DFT results

Ca₄Mn₃SnO₁₂ in P2₁/m / r2SCAN+U / enthalpy of formation: -2.53 eV/atom
V₃O₅F in Pc / r2SCAN+U+rVV10 / enthalpy of formation: -2.61 eV/atom
GaAlSi₂O₆ in P1 / r2SCAN meta-GGA / magnetic moment: 0.00 μB/atom
Li₂CuAs in F4̄3m / DFT (PBE) / density: 4.71 g/cm^3 / cohesive energy: 2.91 eV/atom
WReO₄ in P2/c / r2SCAN meta-GGA / mean atomic volume: 10.6 Å^3/atom
RbLi(N₃)₂ in I4/mcm / r2SCAN meta-GGA / density: 2.18 g/cm^3 / formation energy ΔE_cp relative to the most competing phases: 38 meV/atom / cohesive energy: 4.04 eV/atom
Na₂SnGeF₆ in Pm / HSE06 hybrid DFT / calculated VBM–CBM gap: 4.74 eV
LiBi₂SbO₆ in R3 / HSE06 hybrid DFT / calculated smallest direct gap: 4.62 eV / density: 7.86 g/cm^3 / formation energy ΔE_cp relative to the most competing phases: 39 meV/atom
LaY₂Ge₆ in Immm / r2SCAN meta-GGA / enthalpy of formation: -0.67 eV/atom
D03 Fe₃Co / r2SCAN meta-GGA / density: 8.22 g/cm^3 / formation energy ΔE_cp relative to the most competing phases: 17 meV/atom / cohesive energy: 4.79 eV/atom / DOS at E_F: 0.32 per eV per atom
Rb2TlGaTe4 in C2/c / r2SCAN meta-GGA / mean atomic volume: 40.8 Å^3/atom
RuBeP in F4̄3m / r2SCAN meta-GGA / mean atomic volume: 13.1 Å^3/atom
Li₆SmRh in P4mm / the free ion's multiplets / theoretical free-ion effective moment per f ion at room temperature: 1.6 μ_B
(221)-oriented WIr₃ surface in Pm3̄m / r2SCAN meta-GGA / specific surface energy: 2.93 J/m^2
TlFeS₂ in I4̄m2 / r2SCAN meta-GGA / density: 5.93 g/cm^3 / cohesive energy: 3.69 eV/atom; vs lab value: TlFeS2 (raguinite): density = 6.4 g/cm³
NaBePO₄ (sodium beryllium phosphate) in I4̄ / G0W0@r2SCAN / smallest direct quasiparticle gap from G0W0 on top of r2SCAN: 9.89 eV / lowest direct bandgap relative to the fundamental bandgap (one-shot GW from r2SCAN): 0.11 eV
MgVICl₃ in P3m1 / r2SCAN+U / magnetic moment: 0.00 μB/atom
Cs₂WO₂F₄ in Imm2 / a learned potential, on a structure that the potential relaxed and DFT didn't / mean atomic volume of the structure optimised with a machine-learned potential and not with DFT: 20.62 Å^3/atom / MLFF formation energy E_form of the MLFF-optimised structure without DFT re-optimisation: -2.819 eV/atom / MLP-predicted formation energy with respect to competing phases for a structure relaxed by the MLP only, without DFT: -64 meV/atom
K₂FeN₂ in Ibam / r2SCAN meta-GGA / mean atomic volume: 16.9 Å^3/atom
Tl₃BrF₂ in Cmcm / DFT (PBEsol) / magnetic moment: 0.00 μB/atom
CaYAu₂Si₂ in P6̄m2 / r2SCAN meta-GGA / enthalpy of formation: -0.81 eV/atom
PbSO4 in I-42m / r2SCANh / calculated VBM–CBM gap: 5.65 eV
TiIr3Te6 in P-31c / r2SCAN meta-GGA / density: 9.61 g/cm^3 / formation energy ΔE_cp relative to the most competing phases: 59 meV/atom / cohesive energy: 4.41 eV/atom / DOS at E_F: 0.41 per eV per atom
NiCoO₂F in P1̄ / r2SCAN+rVV10 / density: 5.92 g/cm^3 / formation energy ΔE_cp relative to the most competing phases: 114 meV/atom / cohesive energy: 4.80 eV/atom